Calculated properties

Task: estimate the GLLB-SC result for rhombohedral ZnPbSSe (space group R3m) (on the lattice of PbCdSSe).
Answer: calculated VBM–CBM gap 2.5 eV

Task: estimate the r2SCAN+D3(BJ)-ATM result for trigonal ZrTaCN (space group P3m1) (+2.4% uniaxial strain along [1-100]).
Answer: calculated VBM–CBM gap 0.0 eV

Q: What does HSE06 hybrid DFT give for marcasite-type ruthenium diarsenide?
A: The calculated VBM–CBM gap is 1.0 eV.
In the lab, it shows an optical gap of 0.8 eV (300 K, direct, approximate).

Task: estimate the revPBE result for orthorhombic CoFeF$_{4}$ (space group Cmmm) (-2.4% uniaxial strain along [010]).
Answer: calculated VBM–CBM gap 0.0 eV